DFT results

| Formula | Case | Functional | Remark | log10 k_des (k_des in s⁻¹) for the gaseous product at 250 °C |
|---|---|---|---|---|
| β-Si3N4(0001) with 6.0 Si-H and 6.0 NH per nm² | reaction Si-H* + BuSH → Si-SBu* + H2 (BuSH = butanethiol), 1.50 nm² cell, gas at 10 Pa | transition-state theory on HSE06-D3(BJ)//r²SCAN+rVV10 | not checked against measurements | 12.6 |